Computed values

We ran transition-state theory on RPBE with r2SCAN+rVV10's prefactor on an adsorbed Fe monomer at a type-B step (triangular microfacet) on Ag(111) (remark: the same calculation in r2SCAN+rVV10 missed its lab check on barriers) and found that its rate per path of hopping along the step's foot (25 °C) is 8.8e+06 s⁻¹, its rate per path of hopping along the step's foot (100 °C) is 1.1e+08 s⁻¹, its rate per path of hopping along the step's foot (250 °C) is 2e+09 s⁻¹ and its rate per path of hopping along the step's foot (400 °C) is 9.9e+09 s⁻¹.

When an isolated Ta adatom at the A step of stepped Ni(111) (square microfacet) is calculated with transition-state theory on r2SCAN+rVV10 with RPBE's prefactor (remark: this method missed its lab check on barriers; the adatom is metastable, as it's lower once it enters or rearranges the surface), the rate per path of hopping along the step's foot (25 °C) is 1.4e+06 s⁻¹, the rate per path of hopping along the step's foot (100 °C) is 2.5e+07 s⁻¹, the rate per path of hopping along the step's foot (250 °C) is 6.8e+08 s⁻¹ and the rate per path of hopping along the step's foot (400 °C) is 4.2e+09 s⁻¹.

When an isolated Hf adatom at the A step of stepped Pt(111) (square microfacet) is calculated with transition-state theory on PBEsol (remark: the same calculation in r2SCAN+rVV10 missed its lab check on barriers; the adatom is metastable, as it's lower once it enters or rearranges the surface), the rate per path of hopping along the step's foot (25 °C) is 0.054 s⁻¹, the rate per path of hopping along the step's foot (100 °C) is 32 s⁻¹, the rate per path of hopping along the step's foot (250 °C) is 45000 s⁻¹ and the rate per path of hopping along the step's foot (400 °C) is 2.5e+06 s⁻¹.

When a single Rh adatom at an A step (with a square microfacet) of Zn(0001) is calculated with transition-state theory on r2SCAN+rVV10 (remark: this method missed its lab check on barriers; the adatom is metastable, as it's lower once it enters or rearranges the surface; a lower route may have been missed; the adatom is partly embedded, or the surface buckles under it; the prefactor is assumed, and may be tenfold off), the rate per path of hopping along the step's foot (25 °C) is 5.7e+08 s⁻¹, the rate per path of hopping along the step's foot (100 °C) is 4.6e+09 s⁻¹, the rate per path of hopping along the step's foot (250 °C) is 5.4e+10 s⁻¹ and the rate per path of hopping along the step's foot (400 °C) is 2.3e+11 s⁻¹.

We ran transition-state theory on PBEsol with r2SCAN+rVV10's prefactor on an isolated Pd adatom at the A step of stepped Au(111) (square microfacet) (remark: the same calculation in r2SCAN+rVV10 missed its lab check on barriers) and found that its rate per path of hopping along the step's foot (25 °C) is 40 s⁻¹, its rate per path of hopping along the step's foot (100 °C) is 6400 s⁻¹, its rate per path of hopping along the step's foot (250 °C) is 2.1e+06 s⁻¹ and its rate per path of hopping along the step's foot (400 °C) is 5.2e+07 s⁻¹.

We ran transition-state theory on RPBE with PBEsol's prefactor on an isolated Pt adatom at the A step of stepped Ru(0001) (square microfacet) (remark: the same calculation in r2SCAN+rVV10 missed its lab check on barriers) and found that its rate per path of hopping along the step's foot (25 °C) is 8.0 s⁻¹, its rate per path of hopping along the step's foot (100 °C) is 1800 s⁻¹, its rate per path of hopping along the step's foot (250 °C) is 830000 s⁻¹ and its rate per path of hopping along the step's foot (400 °C) is 2.5e+07 s⁻¹.

When a single gold adatom at a close-packed step of Ir(100) is calculated with transition-state theory on PBEsol with r2SCAN+rVV10's prefactor (remark: the same calculation in r2SCAN+rVV10 missed its lab check on barriers), the rate per path of hopping along the step's foot (25 °C) is 53000 s⁻¹, the rate per path of hopping along the step's foot (100 °C) is 1.9e+06 s⁻¹, the rate per path of hopping along the step's foot (250 °C) is 1.1e+08 s⁻¹ and the rate per path of hopping along the step's foot (400 °C) is 1.1e+09 s⁻¹.

When an isolated Bi adatom at the A step of stepped Pd(111) (square microfacet) is calculated with transition-state theory on r2SCAN+rVV10 with PBEsol's prefactor (remark: this method missed its lab check on barriers; the slab's magnetism may be an artefact), the rate per path of hopping along the step's foot (25 °C) is 470000 s⁻¹, the rate per path of hopping along the step's foot (100 °C) is 1e+07 s⁻¹, the rate per path of hopping along the step's foot (250 °C) is 3.3e+08 s⁻¹ and the rate per path of hopping along the step's foot (400 °C) is 2.3e+09 s⁻¹.

When a single Ru adatom at an A step (with a square microfacet) of Os(0001) is calculated with transition-state theory on PBEsol with r2SCAN+rVV10's prefactor (remark: the same calculation in r2SCAN+rVV10 missed its lab check on barriers), the rate per path of hopping along the step's foot (25 °C) is 2.8e-13 s⁻¹, the rate per path of hopping along the step's foot (100 °C) is 3.5e-08 s⁻¹, the rate per path of hopping along the step's foot (250 °C) is 0.024 s⁻¹ and the rate per path of hopping along the step's foot (400 °C) is 40 s⁻¹.

When a single Fe adatom at an A step (with a square microfacet) of Co(0001) is calculated with transition-state theory on RPBE (remark: the same calculation in r2SCAN+rVV10 missed its lab check on barriers), the rate per path of hopping along the step's foot (25 °C) is 8.5e+07 s⁻¹, the rate per path of hopping along the step's foot (100 °C) is 6.8e+08 s⁻¹, the rate per path of hopping along the step's foot (250 °C) is 7.2e+09 s⁻¹ and the rate per path of hopping along the step's foot (400 °C) is 2.7e+10 s⁻¹.

We ran transition-state theory on r2SCAN+rVV10 on a single Bi adatom at a close-packed step of W(110) (remark: this method missed its lab check on barriers; the slab's magnetism may be an artefact) and found that its rate per path of hopping along the step's foot (25 °C) is 20000 s⁻¹, its rate per path of hopping along the step's foot (100 °C) is 730000 s⁻¹, its rate per path of hopping along the step's foot (250 °C) is 4.4e+07 s⁻¹ and its rate per path of hopping along the step's foot (400 °C) is 4.3e+08 s⁻¹.